AlSc4N5 (I4/m) was studied in DFT (PBEsol), where its ΔEf equals -1.85 eV atom⁻¹.
Within PBE+D3(BJ), a 2D slab of Bi2InSbS2Te4 (Pm) (1 layer) is found to have a mean nearest-neighbour (NN) spacing of 2.874 Å, a vertical height h between the lowest and highest atoms of 6.887 Å, a lattice parameter along the a axis of 4.164 Å and a cell parameter along the b axis of 7.257 Å.
The (010) face of ordered In0.5Sc0.5N (Pna21) (7.0 Å film) was studied in DFT (PBEsol), where its calculated band gap Eg equals 1.49 eV.
Hf3Co2Si3 (Cmcm) was studied in r2SCAN meta-GGA, where its lattice parameter along the a axis equals 3.800 Å, its cell parameter along the b axis equals 9.900 Å, its c-axis lattice parameter equals 12.71 Å, its calculated density equals 10.24 g cm⁻³, its mean nearest-neighbour (NN) spacing equals 2.433 Å and its mean Co–neighbor distance (4 nearest neighbors) equals 2.302 Å.
Within r2SCAN meta-GGA, the (110) surface of HgLi3 (Fm-3m) (4.6 Å film) is found to have a N(E) within ~0.2 eV of EF of 0.523 states/eV per atom.
A copper-on-silicon substitution (next to 3 Co, 6 Si and 1 Ti) in TiCoNiSi6 (P3m1) (1 in 24) was studied in DFT (PBE), where its substitutional energy equals 0.79 eV.
Within PET-OMat-S (machine-learned potential), GaAl3Sb2As2 (Amm2) is found to have a G_VRH of 32.89 GPa, a polycrystalline Young's modulus (Hill) of 82.36 GPa, a maximum zone-centre vibrational frequency of the computational cell of 340.2 cm⁻¹, an alloy formation enthalpy from the Amm2 parent compounds GaAl3As4 and GaAl3Sb4 of 29.18 meV per atom, a Poisson's ratio νH in the Hill approximation of 0.252 and an empirical Vickers hardness estimate of 4.966 GPa.
ordered W0.5Mo0.5Te2 (Pm) was studied in DFT-LDA (remark: doubtful: it includes the strain energy of another functional's geometry), where its ΔEf equals -0.20 eV atom⁻¹.
Within RPBE, a neutral molybdenum-site vacancy (site 1 of 2) in MoN (P63/mmc) (32-atom cell) is found to have a N(E) within ~0.4 eV of EF of 0.410 states/eV per atom.
The (010) face of ScNbSiGe (Pmc21) (15.5 Å film) was studied in DFT (PBEsol), where its mean nearest-neighbour (NN) spacing equals 2.562 Å, its z_max − z_min of the slab's atomic positions equals 14.71 Å and its shortest interatomic distance d_min equals 2.478 Å.
A zinc-on-copper substitution in TiPtCuAl3 (Amm2) (16.7% Zn) was studied in DFT (PBEsol), where its N(E) within ~0.4 eV of EF equals 0.486 states/eV per atom.
An antimony-on-tungsten substitution (site 1 of 4) in ordered WS1.5Se0.5 (Pmm2) (25% Sb) was studied in PBE+D3(BJ), where its lattice parameter along the a axis equals 3.259 Å, its cell parameter along the b axis equals 12.22 Å, its c-axis lattice parameter equals 5.853 Å, its average distance from the impurity site to the 6 nearest atoms equals 2.599 Å and its per-atom volume change ΔV/V0 equals 7.623 %.
Within revPBE, the (100) face of t-ZrO2 (5.4 Å film) is found to have a surface energy γ of 1.49 J m-2. Measurements on ZrO2 (tetragonal, P42/nmc) find a mean surface energy of 0.9 J/m² (powder, nanostructure, surface enthalpy, nanocrystalline, area from XRD crystallite size, oxide melt solution calorimetry).
Within MACE-MPA-0 (machine-learned potential), a neutral selenium-site vacancy in ordered HgTe0.75Se0.25 (P-43m) (32-atom cell, from the pure elements) is found to have a defect formation energy of 1.02 eV.
Within DFT (PBE), Cd6Te5Se (P31m) is found to have a c13 of 23.89 GPa, a c33 of 63.97 GPa, a c44 of 11.20 GPa, a Poisson's ratio νH in the Hill approximation of 0.339, an isotropic aggregate VP of 3.150 km s⁻¹ and a transverse sound velocity vt of the polycrystalline aggregate of 1.553 km s⁻¹.
AlGa2B3N6 (Cm) was studied in DFT (PBEsol), where its average high-frequency dielectric constant equals 5.261 and its static refractive index n(0) averaged over directions equals 2.294.
GaAlAsSb (R3m) was studied in DFT (PBE), where its ΔEf equals -0.23 eV atom⁻¹.
ZrTi2N3 (P-3m1) was studied in DFT (PBE), where its lattice parameter along the a axis equals 3.092 Å, its c-axis lattice parameter equals 7.557 Å, its calculated density equals 6.078 g cm⁻³, its mean nearest-neighbour (NN) spacing equals 2.169 Å and its shortest interatomic distance d_min equals 2.151 Å.
The (11-20) surface of MgCd2SeTe2 (P3m1) (8.9 Å film) was studied in DFT (PBEsol), where its surface energy γ equals 0.29 J m-2.
The (001) face of ordered Ge0.25Si0.75 (Cmcm) (5.9 Å film, hydrogen-capped) was studied in DFT (PBEsol), where its conduction band minimum below the vacuum level equals 3.37 eV.
Within PET-OMat-S (machine-learned potential), a neutral nitrogen-site vacancy (site 7 of 8) in In2GaAl5N8 (P3m1) (48-atom cell, from the pure elements) is found to have a defect formation energy of 4.56 eV.
The (010) face of ScNbSi2 (Pmc21) (5.2 Å film) was studied in DFT-LDA, where its N(E) within ~0.2 eV of EF equals 0.985 states/eV per atom.
The (11-20) surface of AlBNAs (R3m) (6.5 Å film) was studied in DFT-LDA, where its valence band maximum below the vacuum level equals 5.12 eV.
Within DFT (PBEsol), the (010) face of TiW (Cmmm) (13.7 Å film) is found to have a N(E) within ~0.2 eV of EF of 1.490 states/eV per atom.
An arsenic-on-tellurium substitution (next to 3 Cd and 1 Mg) in ordered Mg0.5Cd0.5Te (P3m1) (1 in 18) was studied in DFT-LDA (remark: doubtful), where its total magnetization of the cell equals 0.395 μ_B and its highest spin moment of any atom equals 0.048 μ_B.
A film, in (0001) orientation, of Mn3Ir (about 8 Å thick, with Al for the outermost Mn) was studied in DFT (PBE), where its workfunction equals 4.60 eV.
Within r2SCAN meta-GGA, a neutral carbon-site vacancy (next to 2 Mo, 3 Ta and 1 W) in Ta2WMoC4 (Amm2) (24-atom cell, from the pure elements) is found to have a defect formation energy of 1.43 eV.
Within DFT (PBE), the (010) surface of Ge5Si (Imm2) (18.2 Å film, hydrogen-capped) is found to have a slab thickness between the outermost non-H nuclei of 16.05 Å and a shortest distance between non-H atoms of 2.418 Å.
Fe2CoPd (P4/mmm) was studied in PET-OMat-S (machine-learned potential), where its atomic volume equals 12.7 Å3/atom.
A neutral iridium-site vacancy in IrPt7 (Cmmm) (32-atom cell, Pt-rich) was studied in PET-OMat-S (machine-learned potential), where its defect formation energy equals 0.64 eV.
The (11-20) face of ordered InAs0.8Sb0.2 (R3m) (4.4 Å film) was studied in PET-OMAD-S+D3(BJ) (machine-learned potential), where its surface energy γ equals 0.65 J m-2.
ZnCo2S4 (I41/amd) was studied in B3LYP, where its calculated largest Eg near the Fermi energy equals 2.127 eV and its calculated HOMO-LUMO gap equals 2.127 eV.